First-principles data

## NbOIBr₂ (C2)
rVV10 results
directional harmonic mean hole mass ⟨1/mh*⟩⁻¹: 1.777 m_e
G_VRH: 11.82 GPa
Young's modulus (Voigt–Reuss–Hill average): 29.65 GPa
Poisson's ratio from the Hill-averaged bulk and shear moduli: 0.255

## In6AlAs6Sb (R3m), at 1 GPa
DFT-PBEsol results
calculated Eg: 0.00 eV

## CdRb₂O₂ (I4/mmm)
DFT-r2SCAN results
calculated smallest direct gap: 2.007 eV

## Ni2Sn3 (P-3m1)
vdW-DF2 results
density of electronic states g(E) within roughly 0.2 eV on either side of the Fermi level: 0.689 states/eV per atom
Drude plasma energy ħω_p averaged over directions: 6.149 eV
basal-plane Drude plasma energy ħω_p: 6.230 eV
c-axis Drude plasma frequency: 5.981 eV
mean ρ0 × λ over crystal directions: 9.219 10⁻¹⁶ Ω m²
basal-plane resistivity scaling figure of merit (ρ0λ): 8.891 10⁻¹⁶ Ω m²

## Ni₂V₃ (I4/mmm)
DFT-HSE06 results
volume per atom: 11.8 Å³ per atom

## SnZn₂SiP₄ (I4̄)
DFT-r2SCAN results
electron effective mass m*: 0.40 m_e

## ZrHf₂C₂N (I4mm)
PET-OMAD-S (machine-learned potential) results
G_VRH: 163.7 GPa
Young's modulus (Voigt–Reuss–Hill average): 398.2 GPa
elastic tensor component C11: 444.6 GPa
elastic tensor component C12: 171.4 GPa
elastic tensor component C13: 86.75 GPa
elastic tensor component C33: 528.5 GPa

## In₃ScSe₆ (R3), keeping the ScIn₃S₆ lattice
TASK results
calculated smallest direct gap: 2.023 eV

## akimotoite (magnesium metasilicate) (R3̄), [11̄00] axis strained by +1.5%, remaining dimensions unchanged
DFT-PBEsol results
ε(0): 10.1
experiment: unstrained MgSiO3 (phase not stated): static permittivity = 6 (ceramic, at 1 MHz)

## TiZrOSe (P6̄m2)
DFT-PBEsol results
minimum optical phonon frequency ω_min at the Γ point (imaginary modes negative): 103.4 cm^-1

## Zn₄Pd₄CaBa (Cmmm)
WC results
remark: doubtful: it includes the strain energy of another functional's geometry
formation energy from the elements: -0.48 eV/atom

## GaPd₃Ba₂ (Pmm2), keeping the Ba₂Au₃Ga lattice
BEEF-vdW results
density of electronic states g(E) within roughly 0.2 eV on either side of the Fermi level: 0.503 states/eV per atom

## CdRhF6 (R-3), on the lattice of HgRhF6
vdW-DF-C09 results
net magnetic moment μ: 0.12 μB per atom

## BaSrZn₂SiGa (P3m1)
DFT-r2SCAN results
volume per atom: 26.2 Å³ per atom

## NiRu₂Nb (P4/mmm)
MACE-MPA-0 (machine-learned potential) results
minimum optical phonon frequency ω_min at the Γ point (imaginary modes negative): 111.9 cm^-1

## In2Al2NSb3 (Pmm2)
DFT-r2SCAN results
formation energy from the elements: -0.08 eV/atom

## double perovskite NbScBa₂O₆, at 8 gigapascals
DFT-PBEsol results
minimum optical phonon frequency ω_min at the Γ point (imaginary modes negative): 73.23 cm^-1
orientation-averaged phonon thermal conductivity at 300 K: 7.127 W/(m K)
isotopically pure lattice thermal conductivity κ_pure at 300 K, averaged over x, y and z: 7.146 W/(m K)

## InVO4 (I41/a)
DFT-HSE06 results
minimum optical phonon frequency ω_min at the Γ point (imaginary modes negative): 112.7 cm^-1

## Al₃CuTi (P3m1)
optB88-vdW results
volume per atom: 16.9 Å³ per atom

## wurtzite-derived Zn₂PN₃, (010) plane strained biaxially by -1%
SCAN+rVV10 results
calculated smallest direct gap: 3.854 eV

## ZnCa₂Sr₃N₃Cl₃ (Cm)
optB86b-vdW+U results
volume per atom: 19.9 Å³ per atom

## AlIn₃P₃As (Amm2), (010) plane strained biaxially by +1.2%
r²SCAN+D3(BJ)-ATM results
minimum optical phonon frequency ω_min at the Γ point (imaginary modes negative): 54.69 cm^-1

## CuCa₂Si (Fm3̄m)
DFT-r2SCAN results
density of electronic states g(E) within roughly 0.2 eV on either side of the Fermi level: 0.420 states/eV per atom
average electron speed at the Fermi level: 5.335 10⁵ m/s
Drude plasma energy ħω_p averaged over directions: 4.255 eV
mean ρ0 × λ over crystal directions: 15.86 10⁻¹⁶ Ω m²

## GaAl₃N₂PAs (Cm)
DFT-PBEsol results
calculated Eg: 0.00 eV

## GaLuRb₂Cl₆ (R3̄)
DFT-r2SCAN results
volume per atom: 31.3 Å³ per atom

## AlB₃Sb₄ (R3m)
DFT-r2SCAN results
ρ_calc: 5.486 g/cm^3
mean NN distance: 2.319 Å
a-axis length: 3.848 Å
lattice constant c: 38.69 Å
first-shell ⟨d⟩ at the Sb site: 2.323 Å

## HfTiMnAu (P4mm)
PET-OMat-S (machine-learned potential) results
incompressibility: 148 GPa

## Ta₂BaAs₂O₁₁ (R3̄m), (112̄0) plane strained biaxially by -1.2%
DFT-PBEsol results
minimum optical phonon frequency ω_min at the Γ point (imaginary modes negative): -82.26 cm^-1
mean clamped-ion dielectric constant: 3.983
directionally averaged long-wavelength refractive index: 1.996

## SnNi₃N (Pm3̄m), biaxially strained by +3% in the (111) plane, cell otherwise fixed
BLYP results
density of electronic states g(E) within roughly 0.2 eV on either side of the Fermi level: 0.994 states/eV per atom
total energy per atom referenced to zero strain: 19.49 meV atom⁻¹
avg. in-plane stress (+ = tension): 7.720 GPa

## In5N4P (R3m), at 20 GPa
DFT-r2SCAN results
volumetric change: -12.11 %

## GaAlIn₂N₃As (Pm)
DFT-r2SCAN results
volume per atom: 15.6 Å³ per atom

## CoAgS₂ (R3̄m)
r²SCAN+rVV10 results
calculated Eg: 0.58 eV